Q: What does DFT (PBEsol) give for Mg2AgAl (space group P63/mmc)?
A: The density of states within about 0.2 eV of the Fermi level is 0.296 states/eV per atom.